DFT results

At the rev-vdW-DF2 level, the (110) surface of YAl2N3 (Cmc21) (5.0 Å film) (remark: doubtful: it includes the strain energy of another functional's geometry) shows a surface energy of 1.8 J m⁻².

At the SevenNet-l3i5 (machine-learned potential) level, a neutral vacancy on the Al sublattice in B2 RuAl (#221) (in the ruthenium-rich limit, using a cell of 32 atoms) shows a defect formation enthalpy ΔH_f of 3.2 eV.

According to PBE, ZnGePAs (#160) has a cell volume per atom of 22 Å³ per atom.

At the LDA level, O substituting for N (site 2 of 3) in Hf3CN2 (P2/m) (1 in 8) shows a density of states N(E) averaged over approximately E_F ± 0.4 eV of 0.267 states/eV per atom.

According to BLYP, the (001) surface of FeB-type TiSi (t_film = 12.4 Å) has a theoretical energy gap of 0.0 eV. Experimentally, bulk TiSi (Pnma) has a band gap of 0 eV (metallic, no gap).

According to SevenNet-0 (machine-learned potential), a neutral Sb antisite on the Ge site (site 2 of 2) in Ge2Sb2Te5 (#8) (vs. pure elements, 36 atoms/cell) has a defect formation enthalpy ΔH_f of 0.0 eV.

According to r²SCAN+D3(BJ), an ultrathin sheet of InGaSeTe (#160) (2L) (remark: doubtful) has a valence band maximum below the vacuum level of 5.0 eV.

According to revPBE, Br replacing S in Pt3Bi2S2 (#199) (1 out of 8) (remark: doubtful: it includes the strain energy of another functional's geometry) has an energy of substitution of 0.9 eV.